Within HSE, the (V_In–V_O) defect complex in IGZO (InGaZnO4) (space group P2/m, no. 10) (Ga and Zn ordered in rows, charge 0, spin 1/2, on the In site with 6 O at a mean 2.19 Å and the O site with 3 In and 1 Zn at a mean 2.12 Å, about Cs symmetry, nucleus: Ga with 5 O at 1.87 to 2.16 Å, 3.71 Å from the atom with the most spin, mean of 2 alike) (remark: the isotropic part lacks core polarization) is found to have a principal ⁶⁹Ga hyperfine value (smallest in size) of -2.18 MHz, a principal ⁶⁹Ga hyperfine value (middle in size) of -3.25 MHz and a principal ⁶⁹Ga hyperfine value (largest in size) of -3.35 MHz.
Hf0.5Zr0.5O2:Zn (9.38 cat%) in the monoclinic P21/c phase with compensating V_O on 4.69% of sites (stress-free, one quasi-random Zr15Hf14Zn3O61 cell) was studied in LDA (remark: not checked against measurements), where its mean optical permittivity equals 4.99.
Within ωB97M-V//ωB97X-D3(BJ), the gas-phase ligand exchange SnCl4 + SiH3N(CH3)2 → Sn(N(CH3)2)Cl3 + SiH3Cl (remark: not checked against measurements) is found to have a reaction enthalpy at 298 K of 21.7 kJ/mol, a Gibbs energy of reaction at 100 °C and 1 bar of 21.1 kJ/mol, a Gibbs energy of reaction at 200 °C and 1 bar of 21.4 kJ/mol, a Gibbs energy of reaction at 300 °C and 1 bar of 21.7 kJ/mol and a Gibbs energy of reaction at 400 °C and 1 bar of 22.2 kJ/mol.
Mo2OsB2 (molybdenum osmium boride) (space group Pnnm, no. 58) (r2SCAN structure, axes c < a < b) was studied in GGA-PBEsol, where its ballistic conductance per area (across the (001) plane) equals 0.715 ×10¹⁵ S/m², its ballistic conductance per area (across the (100) plane) equals 0.478 ×10¹⁵ S/m², its ballistic conductance per area (across the (010) plane) equals 0.593 ×10¹⁵ S/m², its ballistic conductance per area (across the (110) plane) equals 0.533 ×10¹⁵ S/m², its ballistic conductance per area (across the (101) plane) equals 0.677 ×10¹⁵ S/m² and its ballistic conductance per area (across the (011) plane) equals 0.703 ×10¹⁵ S/m².
Within rev-vdW-DF2, the fluorine atom adsorbed on the (110) surface of tungsten (the most weakly bound atom of an adsorbed layer of 5.3 F atoms/nm² (3 per cell), with the others left on the surface, most stable site) is found to have a height of F above the clean surface's top atoms of 1.65 Å, a distance from F to the nearest W of 2.11 Å, a distance from F to the nearest other F of the layer of 2.98 Å and a Bader charge of F of -0.70 e.
the aqueous oxidation of the Ge-H bond of Ge(SiH3)2(OH)-H (a cluster model of SiGe) by HO2⁻ (3 further explicit waters, etchant at 1 mol/L, multistep oxidation) was studied in ωB97M-V/SMD//B3LYP-D4 (remark: this method missed its lab check), where its Gibbs energy of the reactant complex relative to the separated reactants (25 °C) equals 22.2 kJ/mol, its Gibbs energy of the intermediate relative to the separated reactants (adduct, 25 °C) equals 14.3 kJ/mol and its Gibbs energy of the product complex relative to the separated reactants (25 °C) equals -356.3 kJ/mol.
Within LDA, rutile TiO2 with 1 Hf for Ti in 8 formula units ((110) film at 0% biaxial strain, space group C2/m, the ideal rutile cell's axes a ≤ b) (remark: the same calculation in r2SCAN+rVV10 missed its lab check; for one orientation of the dopants; r2SCAN+rVV10 missed a lab check of how strain shifts anatase's soft mode; undoped rutile TiO2 comes out much too soft) is found to have a soft-mode frequency along a of 50 cm-1, a soft-mode frequency along b of 50 cm-1, a soft-mode frequency along c of 84 cm-1, a soft-mode share of the ionic permittivity along a of 0.34, a soft-mode share of the ionic permittivity along b of 0.34 and a soft-mode share of the ionic permittivity along c of 0.46.
the reaction Mo(CH2CHCH2)Cp(CO)2* + O* → Mo(CH2CHCH)Cp(CO)2* + OH* on Mo(110) was studied in rev-vdW-DF2 (remark: this method puts whole depositions too far uphill), where its reaction energy (each species adsorbed separately) equals -0.02 eV.
Within PBE0-D3(BJ), gaseous BiCl2Br is found to have a dipole moment of 3.58 D, a HOMO energy of -8.54 eV, a calculated HOMO-LUMO gap of 6.10 eV, a zero-point energy of 7.1 kJ/mol, a standard entropy at 298 K of 367 J/(mol K) and a harmonic wavenumber of the strongest infrared band of 327 cm-1.
Within r2SCAN+rVV10//rev-vdW-DF2, N2H4* → 2 NH2* on NH-precovered Ru(0001) (5.9 NH/nm²) (1.02 nm² cell) (remark: the same calculation in rev-vdW-DF2 missed its lab check on clean surfaces' barriers) is found to have an activation barrier from the adsorbed reactant of 0.39 eV and an energy of the transition state less that on the clean surface, both relative to the gas of 0.51 eV.
Br_N in hexagonal gallium nitride (charge +2) was studied in GGA-PBEsol, where its on-site force constant of Br (softest direction) equals 10.9 eV/Å², its on-site force constant of Br (intermediate direction) equals 10.9 eV/Å² and its on-site force constant of Br (stiffest direction) equals 11.0 eV/Å².
V_O in wurtzite zinc oxide (net spin 0 μB at charge +2 and 1 μB at charge +1) was studied in r²SCAN (remark: one charge is never the lowest (negative U)), where its mass-weighted displacement ΔQ between the charge states (+2/+1) equals 6.65 amu^½ Å and its largest displacement of an atom between the charge states (+2/+1) equals 0.40 Å.